{"formula": "MoRu", "sg": "P-6m2", "case": "(11-20) surface, 5.5 Å film", "xc": "DFT-PBEsol", "average nearest-neighbor distance ⟨dNN⟩ [Å]": 2.570, "film thickness (nucleus to nucleus) [Å]": 3.773, "shortest interatomic distance d_min [Å]": 2.560}
{"formula": "Al₂NP (11-20)", "sg": "P3m1, no. 156", "case": "3.5 Å film", "xc": "DFT-PBEsol", "average nearest-neighbor distance ⟨dNN⟩ [Å]": 1.915, "film thickness (nucleus to nucleus) [Å]": 2.784, "shortest interatomic distance d_min [Å]": 1.784}
{"formula": "Mo₂SeS₃", "sg": "Cm, no. 8", "case": "two-dimensional (2D) nanosheet, 2 layers", "xc": "PBE+D3(BJ)", "average nearest-neighbor distance ⟨dNN⟩ [Å]": 2.420, "thickness between the outermost atoms [Å]": 9.456, "mean interlayer d-spacing [Å]": 6.165}
{"formula": "MnS2", "sg": "Pa-3", "case": "(001) surface, 11.0 Å film", "xc": "DFT-PBE", "average nearest-neighbor distance ⟨dNN⟩ [Å]": 2.253, "film thickness (nucleus to nucleus) [Å]": 10.01, "shortest interatomic distance d_min [Å]": 2.233}
{"formula": "2H-SnS₂", "case": "two-dimensional (2D) nanosheet, 3 layers", "xc": "PBE+D3(BJ)", "average nearest-neighbor distance ⟨dNN⟩ [Å]": 2.585, "thickness between the outermost atoms [Å]": 14.61, "mean interlayer d-spacing [Å]": 5.822}
{"formula": "HfZrO₄ (100)", "sg": "Pmmn, no. 59", "case": "7.2 Å film", "xc": "DFT-PBE", "average nearest-neighbor distance ⟨dNN⟩ [Å]": 2.020, "film thickness (nucleus to nucleus) [Å]": 5.739, "shortest interatomic distance d_min [Å]": 1.998}
{"formula": "CoAl₄ (10-11)", "sg": "R-3m, no. 166", "case": "7.3 Å film", "xc": "DFT-PBE", "average nearest-neighbor distance ⟨dNN⟩ [Å]": 2.508, "film thickness (nucleus to nucleus) [Å]": 6.438, "shortest interatomic distance d_min [Å]": 2.373}
{"formula": "Au₄Ag (10-11)", "sg": "R-3m, no. 166", "case": "9.9 Å film", "xc": "DFT-PBEsol", "average nearest-neighbor distance ⟨dNN⟩ [Å]": 2.808, "film thickness (nucleus to nucleus) [Å]": 9.091, "shortest interatomic distance d_min [Å]": 2.788}
{"formula": "rock-salt PbSe (001)", "sg": "Fm-3m, no. 225", "case": "6.1 Å film", "xc": "DFT-PBEsol", "average nearest-neighbor distance ⟨dNN⟩ [Å]": 2.794, "film thickness (nucleus to nucleus) [Å]": 2.844, "shortest interatomic distance d_min [Å]": 2.794}
{"formula": "half-Heusler MgCuBi (110)", "case": "6.7 Å film", "xc": "DFT-PBEsol", "average nearest-neighbor distance ⟨dNN⟩ [Å]": 2.667, "film thickness (nucleus to nucleus) [Å]": 4.897, "shortest interatomic distance d_min [Å]": 2.553}
{"formula": "ZrMoN2", "sg": "P-6m2", "case": "(11-20) surface, 9.0 Å film", "xc": "DFT-PBE", "average nearest-neighbor distance ⟨dNN⟩ [Å]": 2.117, "film thickness (nucleus to nucleus) [Å]": 7.670, "shortest interatomic distance d_min [Å]": 2.032}
{"formula": "MnAu₂ (110)", "sg": "I4/mmm, no. 139", "case": "11.8 Å film", "xc": "DFT-PBEsol", "average nearest-neighbor distance ⟨dNN⟩ [Å]": 2.737, "film thickness (nucleus to nucleus) [Å]": 9.488, "shortest interatomic distance d_min [Å]": 2.730}
{"formula": "HfTiN", "sg": "Pmn21", "case": "(100) surface, 7.9 Å film", "xc": "DFT-PBE", "average nearest-neighbor distance ⟨dNN⟩ [Å]": 2.064, "film thickness (nucleus to nucleus) [Å]": 6.233, "shortest interatomic distance d_min [Å]": 1.937}
{"formula": "WMo (110)", "sg": "Cmme, no. 67", "case": "7.7 Å film", "xc": "DFT-PBEsol", "average nearest-neighbor distance ⟨dNN⟩ [Å]": 2.570, "film thickness (nucleus to nucleus) [Å]": 6.072, "shortest interatomic distance d_min [Å]": 2.518}
{"formula": "HgTe", "sg": "P3221", "case": "(10-10) surface, 11.0 Å film", "xc": "DFT-PBE", "average nearest-neighbor distance ⟨dNN⟩ [Å]": 2.753, "film thickness (nucleus to nucleus) [Å]": 10.46, "shortest interatomic distance d_min [Å]": 2.721}
{"formula": "In₄GaSb₅ (010)", "sg": "Cm, no. 8", "case": "9.3 Å film", "xc": "DFT-PBE", "average nearest-neighbor distance ⟨dNN⟩ [Å]": 2.792, "film thickness (nucleus to nucleus) [Å]": 7.691, "shortest interatomic distance d_min [Å]": 2.676}
{"formula": "pyrite-type OsS2", "sg": "Pa-3", "case": "(001) surface, 8.4 Å film", "xc": "DFT-r2SCAN", "average nearest-neighbor distance ⟨dNN⟩ [Å]": 2.240, "film thickness (nucleus to nucleus) [Å]": 6.880, "shortest interatomic distance d_min [Å]": 2.214}
{"formula": "CuPt-type InGaP₂ (11-20)", "case": "4.0 Å film", "xc": "DFT-r2SCAN", "average nearest-neighbor distance ⟨dNN⟩ [Å]": 2.341, "film thickness (nucleus to nucleus) [Å]": 2.632, "shortest interatomic distance d_min [Å]": 2.281}
{"formula": "CaBrCl", "sg": "P2/m, no. 10", "xc": "DFT-PBEsol", "average nearest-neighbor distance ⟨dNN⟩ [Å]": 2.768, "lattice parameter β (conventional cell) [°]": 94.43, "mean separation ⟨d⟩ between bromine and its 3 closest neighbors [Å]": 2.867, "mean separation ⟨d⟩ between chlorine and its 3 closest neighbors [Å]": 2.728}
{"formula": "NiCu5", "case": "(010) film, about 11 Å thick, with Au for the outermost Cu", "xc": "DFT-PBEsol", "average nearest-neighbor distance ⟨dNN⟩ [Å]": 2.497, "thickness between the outermost atoms [Å]": 9.441, "distance from a substituent to the closest unsubstituted atom of the slab [Å]": 2.691}
{"formula": "ZrSiSe", "sg": "P4/nmm", "case": "(100) surface, 3.6 Å film", "xc": "DFT-r2SCAN", "average nearest-neighbor distance ⟨dNN⟩ [Å]": 2.538, "film thickness (nucleus to nucleus) [Å]": 3.245, "shortest interatomic distance d_min [Å]": 2.306}
{"formula": "Na2PS3", "sg": "C2/m", "case": "(110) surface, 16.7 Å film", "xc": "DFT-PBEsol", "average nearest-neighbor distance ⟨dNN⟩ [Å]": 2.291, "film thickness (nucleus to nucleus) [Å]": 15.45, "shortest interatomic distance d_min [Å]": 2.014}
{"formula": "AlBP₂ (100)", "sg": "C2/m, no. 12", "case": "11.8 Å film", "xc": "DFT-PBEsol", "average nearest-neighbor distance ⟨dNN⟩ [Å]": 2.006, "film thickness (nucleus to nucleus) [Å]": 9.962, "shortest interatomic distance d_min [Å]": 1.899}
{"formula": "BeCo₂Si (110)", "sg": "Fm-3m, no. 225", "case": "3.8 Å film", "xc": "DFT-PBEsol", "average nearest-neighbor distance ⟨dNN⟩ [Å]": 2.243, "film thickness (nucleus to nucleus) [Å]": 1.978, "shortest interatomic distance d_min [Å]": 2.223}